Simulation summary

r2SCAN+rVV10 run on rhombohedral Po3Te2 (01-15) in R-3m, no. 166 finished: electron work function = 4.69 eV